Simulation summary

## HfGe2Si3N8 (Cm), uniaxial strain ε = +2.4% along [001]
GGA-PBEsol results
longest Hf–neighbour distance in the first coordination sphere: 2.129 Å
mean ε_trans: -0.443 %

## ordered Hf0.25Ti0.75Si2 (C222), under biaxial strain of +1% in the (001) plane
GGA-PBEsol results
longest Hf–neighbour distance in the first coordination sphere: 2.867 Å
strain perpendicular to the (001) plane: -0.368 %

## cotunnite hafnium(IV) oxide, under biaxial strain of -1% in the (010) plane
GGA-PBE results
longest Hf–neighbour distance in the first coordination sphere: 2.276 Å
strain perpendicular to the (010) plane: 0.875 %

## hafnium germanate (Pmn21), under biaxial strain of +1.6% in the (001) plane
GGA-PBEsol results
longest Hf–neighbour distance in the first coordination sphere: 2.075 Å
strain perpendicular to the (001) plane: -2.446 %

## ZrHfN2O (Cm), under biaxial strain of +1.5% in the (010) plane
r2SCAN meta-GGA results
longest Hf–neighbour distance in the first coordination sphere: 2.368 Å
strain perpendicular to the (010) plane: -0.961 %

## ZrHf6N7 (C2/m), under biaxial strain of +2.4% in the (001) plane
r2SCAN meta-GGA results
longest Hf–neighbour distance in the first coordination sphere: 2.316 Å
strain perpendicular to the (001) plane: -1.544 %

## HfSi3O8 (C2), uniaxial strain ε = -0.8% along [001]
GGA-PBE results
longest Hf–neighbour distance in the first coordination sphere: 1.943 Å
mean ε_trans: 0.058 %

## Hf3ZrN2 (Amm2), +1.2% uniaxial strain along [001]
GGA-PBEsol results
longest Hf–neighbour distance in the first coordination sphere: 2.239 Å
mean ε_trans: -0.255 %

## ordered Mg2Hf0.5Ti0.5O4 (P2221), under biaxial strain of +2.4% in the (001) plane
r2SCAN meta-GGA results
longest Hf–neighbour distance in the first coordination sphere: 2.137 Å
strain perpendicular to the (001) plane: -2.685 %

## HfTa2Ge6 (C222), -1% biaxial strain in the (100) plane
r2SCAN meta-GGA results
longest Hf–neighbour distance in the first coordination sphere: 2.908 Å
strain perpendicular to the (100) plane: 0.430 %

## Hf5CN4 (C2/m), -1.5% uniaxial strain along [010]
GGA-PBE results
longest Hf–neighbour distance in the first coordination sphere: 2.313 Å
mean ε_trans: 0.378 %

## NbHf3S8 (P2/m), uniaxial strain ε = +1.5% along [010]
r²SCAN+D3(BJ) results
longest Hf–neighbour distance in the first coordination sphere: 2.542 Å
mean ε_trans: -0.268 %

## Hf2Mg3O7 (Cmc21), under biaxial strain of +4.5% in the (001) plane
r2SCAN meta-GGA results
longest Hf–neighbour distance in the first coordination sphere: 2.153 Å
strain perpendicular to the (001) plane: -3.940 %

## HfCdCu2O4 (C2/m), under biaxial strain of +3% in the (001) plane
GGA-PBE results
longest Hf–neighbour distance in the first coordination sphere: 2.160 Å
strain perpendicular to the (001) plane: -3.760 %

## hafnium(IV) silicate (Cmmm), uniaxial strain ε = +0.75% along [001]
GGA-PBE results
longest Hf–neighbour distance in the first coordination sphere: 2.106 Å
mean ε_trans: -0.220 %

## BaSrHfTiO6 (Pmmm)
GGA-PBE results
longest Hf–neighbour distance in the first coordination sphere: 2.096 Å

## PbHf3Se8 (Cmmm), +1.5% uniaxial strain along [010]
GGA-PBEsol results
longest Hf–neighbour distance in the first coordination sphere: 2.766 Å
mean ε_trans: -0.273 %

## Hf5S6Se4 (Cm), -3% biaxial strain in the (001) plane
PBE+D3(BJ) results
longest Hf–neighbour distance in the first coordination sphere: 2.650 Å
strain perpendicular to the (001) plane: 1.073 %

## antiferroelectric orthorhombic lead hafnium oxide
GGA-PBE results
longest Hf–neighbour distance in the first coordination sphere: 2.174 Å

## HfZrO4 (Pmmn), +1% uniaxial strain along [100]
GGA-PBE results
longest Hf–neighbour distance in the first coordination sphere: 2.076 Å
mean ε_trans: -0.336 %

## CrB-type AlHf (Cmcm), under 5 GPa
r2SCAN meta-GGA results
longest Hf–neighbour distance in the first coordination sphere: 3.237 Å
ΔV/V0: -3.646 %

## Hf2Ta3C5 (C2/m), -1% uniaxial strain along [010]
GGA-PBE results
longest Hf–neighbour distance in the first coordination sphere: 2.308 Å
mean ε_trans: 0.148 %

## ordered SrHf0.5Ti0.5O3 (Amm2)
r2SCAN meta-GGA results
longest Hf–neighbour distance in the first coordination sphere: 2.068 Å

## SnHfO4 (Cmmm)
GGA-PBE results
longest Hf–neighbour distance in the first coordination sphere: 2.102 Å